Q: What does HSE06 give for Cd3Zn2Se3STe [Cm]?
A: The lattice constant a is 22.16 Å, the lattice constant b is 4.226 Å, the lattice constant c is 5.950 Å, the density is 5.348 g/cm³, the mean distance to the nearest neighbour is 2.518 Å and the β of the conventional cell is 105.5 °.

Task: estimate the r2SCAN result for ordered Ba0.75Ca0.25Se [P4/mmm] (-4.5% uniaxial strain along [110]).
Answer: lattice constant a 4.525 Å, lattice constant c 13.03 Å, density 4.787 g/cm³, mean distance to the nearest neighbour 3.099 Å, shortest distance from Ba to its first shell of neighbours 3.114 Å and longest distance from Ba to its first shell of neighbours 3.441 Å